Simulation summary

| Compound | Functional | Remark | Formation energy w.r.t. Ru(s) + CH₄(g) + H₂(g) [eV] |
|---|---|---|---|
| Ru(cyclo[C(CH₂CH₂)CHCHCHCHCH]) adsorbed on Ru(101̄5) | RPBE//rev-vdW-DF2 | the same calculation in rev-vdW-DF2 missed its lab check | 8.10 |